| crystal | symmetry | method | atomic volume [Å^3/atom] |
|---|---|---|---|
| ScAl | Pm-3m | GGA-PBEsol | 18.8 |